Computed values

PBEsol on r²SCAN+rVV10 geometries run on free-standing (101) slab of tetragonal (P42/nmc) ZrO2 with 6 cation layers, indexed on a 3.6 × 3.6 × 5.2 Å cell, clean, co-doped with 1 Al for Zr and 1 F for O per 45 Å² cell in the outermost cation layer (remark: not checked against measurements) finished: solution energy (taking up corundum and HF and giving off monoclinic ZrO2 and H2O) = -0.728 eV per Al, change on doping in the vacuum-level step (face near the dopants minus far face) = 0.10 eV